Calculated properties

Compound & Symmetry & Case & Functional & Remark & Result \\
\hline
hydroxylated monoclinic HfO$_2$(-111) slab carrying 2.3 bridging and 2.3 terminal OH groups per square nanometer & - & band of the O-H stretch of OH bonded to Hf (one mode per cell) at the reacting site before the step OH* + CF3COOH → O2CCF3* + H2O, 1.3 nm² cell & r2SCAN+rVV10 & not checked against measurements & infrared band strength per cell for out-of-plane polarisation 13 km/mol \\
Si$_2$Cl$_6$ adsorbate on CoSi$_2$(111), Si-terminated & - & - & optB88-vdW//rev-vdW-DF2 & the same calculation in rev-vdW-DF2 missed its lab check on binding energies & harmonic-oscillator adsorption free energy at 10 Pa, 200 °C 0.67 eV; harmonic-oscillator adsorption free energy at 10 Pa, 300 °C 0.93 eV; harmonic-oscillator adsorption free energy at 10 Pa, 400 °C 1.18 eV \\
organosilica glass (SiCOH) with Si:CH3 = 3:2 (model composition Si$_{27}$C$_{18}$O$_{45}$H$_{54}$) & - & one CO molecule & rev-vdW-DF2 on r2SCAN+rVV10 geometries & not checked against measurements; the glass is a bond-switching model & solution energy E$_{sol}$ at the lowest-energy site (gas-phase reference, negative = bound, median over 5 simulation cells) -0.22 eV \\
amorphous In-Ga-Zn-O (In:Ga:Zn = 3:1:2) & - & O atom (of a hydroxyl; neighbours Zn at 2.08 Å (which has 4 O), In at 2.24 Å (6 O), In at 2.24 Å (5 O); H at 0.971 Å; 0.97 Å from the defect) at interstitial H (charge -1; as a hydroxyl; nearest metals Zn at 2.4 Å, Zn at 2.4 Å, In at 2.6 Å, In at 2.7 Å and In at 2.9 Å) & HSE06 on r2SCAN geometries & such values missed their lab check; a learned potential made the glass; the structure isn't a minimum in HSE06; it may ionize in a larger cell; metals trap two of the electrons, and in HSE06 such forms are almost never as stable as charge +1; includes a lasting rearrangement of the glass & ¹⁷O QCC (C_Q) -6.15 MHz; electric-field-gradient (EFG) asymmetry η 0.32 \\
Ga⁺ + H⁻ ion-pair channel in gas-phase electron–GaH collisions & - & - & B2GP-PLYP-D3(BJ)//ωB97X-D3(BJ) & not checked against measurements & 0 K thermochemical threshold energy 8.15 eV \\
gas-phase ion-pair formation e⁻ + Se(OH)(OEt) → Se(OEt)⁺ + OH⁻ + e⁻ & - & - & r2SCAN-D4//ωB97X-D3(BJ) & not checked against measurements & 0 K thermochemical threshold energy 9.60 eV \\
rutile TiO$_2$ & - & point defect Ru$_\text{i}$, with the pure elements as reservoirs & r2SCAN with HSE06 band edges & a lower state may be missing; not checked against measurements & defect formation energy with E$_F$ halfway between the VBM and CBM 0.36 eV; most stable charge state with the Fermi level at midgap 3 e \\
Mo-site-doped 2H-MoSe$_2$ (P63/mmc) with an atomic ratio V/(Mo + V) of 2% (3.2×10²⁰ cm⁻³) & - & bulk layered crystal, periodic array of neutral dopants, at the undoped r2SCAN+rVV10 lattice, no spin-orbit coupling & TASK on r2SCAN+rVV10 geometries & not checked against measurements & Fermi level position below the valence band maximum of the undoped host at the same hole concentration with a jellium background 0.190 eV \\
Si-N bond breaking in silicon nitride (modeled by the cluster Si(NHSiH$_3$)$_2$(OH)-NHSiH$_3$) by an aqueous etchant of HF plus H$_3$PO$_4$ & - & 3 further explicit waters, etchant at 1 mol/L, its parts already together, associative path & PBE0-D3(BJ)/SMD//B3LYP-D4 & this method missed its lab check; the change with temperature is unreliable; another path, with a much lower barrier, may be taken instead; ωB97M-V's Si-N barriers are far below those from measured etch rates & lg(k/s⁻¹) per bond from Eyring theory at 80 °C and c(preassociated etchant) = 1 mol/L 0.7; lg(k/s⁻¹) per bond from Eyring theory at 160 °C and c(preassociated etchant) = 1 mol/L 3.2 \\
OC(O)CC(O)CFO on Cu(111) & - & - & rev-vdW-DF2 & some starts fell apart, so it may be short-lived & net Bader charge of the adsorbate -1.38 e; adsorption-induced work function change at a coverage of one adsorbate per 0.9 nm² 1.67 eV; harmonic ν$_{max}$ of the adsorbate 1820 cm^-1 \\
GaAs & - & point defect Se$_\text{As}$, charge +1 & DFT (r2SCAN) & - & diagonal element of the isotropic on-site force-constant matrix of Se 7.5 eV/Å² \\
gas-phase bond fission of MoF$_3$Cl yielding MoF$_3$ + Cl & - & - & r2SCAN-D4//ωB97X-D3(BJ) & not checked against measurements & bond dissociation energy (BDE) at 0 K 3.53 eV \\
clean W(110) surface after uptake of 10.6 Cl atoms/nm² & - & reaction 1/2 Cl2(g) → Cl(surface), 0.85 nm² cell & r2SCAN+rVV10 & this method missed its lab check & cumulative average reaction energy up to this coverage, starting from zero -2.65 eV; average reaction energy from 7.1 per nm² to this coverage -2.09 eV \\
Ge & - & point defect v$_\text{Ge}$, net spin 2 μB at charge -2 and 1 μB at charge -3 & HISS & the spin is unsure; such values missed their lab check & reorganization energy in charge state -2, from the optimized geometry of charge state -3 0.09 eV; Huang–Rhys factor for lattice relaxation after the charge-state change -3 → -2, evaluated in charge state -2 9.4; effective phonon energy ħΩ in charge state -2, along the -2/-3 configuration coordinate 9 meV; reorganization energy in charge state -3, from the optimized geometry of charge state -2 0.11 eV; Huang–Rhys factor for lattice relaxation after the charge-state change -2 → -3, evaluated in charge state -3 9.7; effective phonon energy ħΩ in charge state -3, along the -2/-3 configuration coordinate 12 meV \\
oxygen vacancy (V_O) close to the interface between amorphous Al$_2$O$_3$ and amorphous SiO$_2$ & - & 2.1 Å into the amorphous Al2O3 from interface 1 & TASK & one site in one model; an unsure charge correction; a lower structure may be missing; the same calculation in HSE06 missed its lab check & E$_t$ − E$_v$ (+2/0), a-Al$_2$O$_3$ 3.24 eV \\
NH$_3$* → NH$_2$* + H* on acac-precovered Ru(0001) (2.5 acac/nm²) & - & 1.59 nm² cell, acac: acetylacetonate & RPBE//rev-vdW-DF2 & not checked against measurements & surface reaction energy ΔE, each adsorbate in its own cell 0.20 eV \\
underdense amorphous InGaZnO$_4$ of density 5.24 g/cm³ & - & O atom (bonded to 2 In, 1 Ga and 1 Zn; 3.97 Å from the defect) at interstitial H (charge +1; as a hydroxyl; nearest metals Zn at 2.5 Å, Zn at 2.6 Å, Zn at 2.6 Å, In at 2.7 Å and In at 3.2 Å) & LAK on r2SCAN geometries & such values missed their lab check; a learned potential made the glass; includes a lasting rearrangement of the glass & ¹⁷O QCC (C_Q) 3.59 MHz \\
the reaction Ta(N(CH3)2)5(NH2)* → Ta(N(CH3)2)5(NH)* + H* on N-terminated ε-TaN(10-11) & - & - & harmonic transition-state theory on optB88-vdW//rev-vdW-DF2 & the same calculation in rev-vdW-DF2 missed its lab check on barriers & base-10 logarithm of the forward reaction rate constant in s⁻¹ at 200 °C 4.1; base-10 logarithm of the forward reaction rate constant in s⁻¹ at 300 °C 5.5; base-10 logarithm of the forward reaction rate constant in s⁻¹ at 400 °C 6.5; base-10 logarithm of the per-site reverse rate constant in s⁻¹ at 300 °C and unit coverages -6.5 \\
a-Al$_2$O$_3$ with 7.2 F/nm² & - & MoF6 adsorbed, 1.11 nm² cell, gas at 10 Pa & transition-state theory on r2SCAN+rVV10 & not checked against measurements; a lower, reacted state exists; includes a rearrangement of the surface; one patch of a glass that a learned potential made; the slab has a lower form & log10 θ$_{eq}$ of the intact molecule at 250 °C, neglecting reactions 0.0 \\
Si0.5Ge0.5(100)-(2×1), with one Cl on each dimer atom & - & etch step (*Si)SiCl3 → *SiCl + SiCl2(g) (SiCl2 leaving; once the site has reacted with 2 Cl2), 1.22 nm² cell & HSE06-D3(BJ)//r2SCAN+rVV10 & not checked against measurements; includes the strain of a crowded layer; one random arrangement of the alloy & reaction energy (to separated products), optimal site found 0.87 eV; reaction energy excluding product desorption 0.58 eV \\
second transition state in the aqueous cleavage of the Si-O bond of Si(NH2)(OH)2-OSiH3 (a cluster model of silicon oxynitride) by H3PO4 & - & 3 further explicit waters, etchant at 1 mol/L, associative path; at this point: H transfer & ωB97M-V/SMD//B3LYP-D4 & - & Si–O(leaving group) Wiberg bond index 0.41; intrinsic atomic orbital (IAO) charge on the Si center 1.87 e; leaving O atom charge (IAO) -0.88 e \\
alpha-quartz SiO$_2$ & No. 154 & H$_\text{i}$-F$_\text{i}$, charge +1, spin 1/2, about C1 symmetry & PBEsol on HSE06 geometries & HSE06, which gave the structure, may spread the hole too far & total fluorine spin population 0.16 electrons; total hydrogen spin population 0.00 electrons; total oxygen spin population 0.85 electrons; total silicon spin population -0.01 electrons \\
CHNH2 adsorbed on Al-terminated Al3Ti(110) & - & - & optB88-vdW//rev-vdW-DF2 & the same calculation in rev-vdW-DF2 missed its lab check & formation energy taking CH$_4$(g), NH$_3$(g) and H$_2$(g) as reference states 1.33 eV \\
amorphous Ga$_2$O$_3$ (a-Ga$_2$O$_3$) & - & O atom (bonded to 3 Ga at 1.81 to 1.92 Å), defect-free, quenched sample 3 & LAK on r2SCAN geometries & such values missed their lab check; a learned potential made the glass & ¹⁷O QCC (C_Q) 4.08 MHz \\